When a Cl atom (bonded to Si) of intact adsorbed SiMe2Cl2 on bare Si(100) p(2×2) surface with tilted dimers (at a coverage of 0.85/nm²) is calculated with HSE06 ΔSCF on r2SCAN+rVV10 geometries (remark: its lab check passed, but had no case like this; at best metastable, as a reacted form is lower), the core-level Cl 2p3/2 binding energy (from the vacuum level of the adsorbate-free surface, calibrated to one measured line) is 205.70 eV. When gaseous ZnMe(NEt2) (name: (diethylamido)(methyl)zinc) is calculated with ωB97M-V//ωB97X-D3(BJ), the change in the cation's energy on relaxing from the neutral's geometry is -0.18 eV. We ran r2SCAN on r2SCAN+rVV10 geometries on an N atom (bonded to 2 C and Zr; accepting an H bond from O) of intact adsorbed Zr(NMe2)4 on amorphous HfO$_{2}$ with 6.7 OH groups/nm² (at a coverage of 0.84/nm²) (remark: one small patch, and a learned potential made the glass; at best metastable, as a reacted form is lower; a bond of the surface opens) and found that its Bader charge of N (ground state) is -1.31 e, its Bader charge of N (with the core hole, counting its charge) is -1.21 e and its adsorbate's gain of Bader electrons with the core hole (which overstates the charge transfer) is 0.13. We ran RPBE + defect scattering theory on a W-for-Si substitution in Ni$_{2}$Si (nickel silicide) in Pnma (remark: not checked against measurements) and found that its residual resistivity in the dilute limit (averaged over directions) is 36.7 μΩ cm per at.%. We ran transition-state theory on PBEsol on a single Cu adatom on one layer of pseudomorphic Ti on Ta(110) (remark: not checked against measurements; the added element's arrangement is assumed) and found that its rate per path of hopping in the easiest direction (25 °C) is 4.2e+08 s⁻¹, its rate per path of hopping in the easiest direction (100 °C) is 2.2e+09 s⁻¹, its rate per path of hopping in the easiest direction (250 °C) is 1.5e+10 s⁻¹ and its rate per path of hopping in the easiest direction (400 °C) is 4.3e+10 s⁻¹. When the gas-phase dissociative ionization e⁻ + iPrCp → C5H4⁺ (SMILES [C]1C=CC=C1) + iPr + 2 e⁻ (parent molecule: isopropylcyclopentadienyl radical) is calculated with ωB97M-V//ωB97X-D3(BJ) (remark: not checked against measurements), the thermochemical threshold energy at 0 K is 12.92 eV. We ran PBE0-D3(BJ) on r2SCAN+rVV10 geometries on the reaction Si-O + H2O → Si-OH + H-O of one molecule with one Si-O bond in vitreous Y$_{2}$Si$_{2}$O$_{7}$ (at a representative 1.62 Å Si–O bond, with the attacked Si coordinated by 4 O, and the leaving O by 1 Si and 2 Y at 96° and 122° to that bond) (remark: a learned potential made the glass) and found that its computed gap of the cell at Γ (before the molecule comes) is 6.87 eV. We ran PBE0-D3(BJ)//ωB97X-D3(BJ) on the homogeneous gas-phase silylation step CuI + Si$_{2}$H$_{6}$ → Cu(SiH$_{3}$) + SiH$_{3}$I (remark: not checked against measurements; the saddle lies below the separated products) and found that its activation enthalpy at 298 K (from separated reactants, singlet path) is -12.7 kJ/mol. We ran r2SCAN on HSE06 geometries on interstitial C in monoclinic ZrO$_{2}$ (charge -1, spin 1/2, about C1 symmetry, nucleus: O with 4 Zr at 2.16 to 2.31 Å, 2.69 Å from the atom with the most spin) (remark: this charge is never the stable one; in a test radical the isotropic part was over 25% off the all-electron value) and found that its isotropic ¹⁷O hyperfine coupling a is -21.5 MHz and its axial ¹⁷O hyperfine coupling b (A∥ = a + 2b) is -6.04 MHz. We ran rev-vdW-DF2 on AlClI3 adsorbed on Al/Sc-terminated Al3Sc(111) (remark: this method missed its lab check; some starts fell apart, so it may be short-lived) and found that its formation energy (against Al(s), HCl(g), HI(g) and H2(g)) is -6.22 eV. When SiH2I adsorbed on Co/Si-terminated CoSi2(110) is calculated with rev-vdW-DF2, the net Bader charge on the adsorbate is 0.05 e, the work function change on adsorption (one adsorbate per 1.21 nm²) is -0.08 eV and the highest harmonic wavenumber of the adsorbate is 2108 cm-1. We ran PBE0-D3(BJ)/SMD//B3LYP-D4 on the aqueous reaction CH3C(O)OOH + GeH(OH)(GeH3)2 → CH3COOH + Ge(OH)2(GeH3)2 (undissociated molecules at 1 mol/L in pure water, no explicit solvent) (remark: checked against only a few measurements) and found that its Gibbs energy of reaction at 25 °C is -370.9 kJ/mol.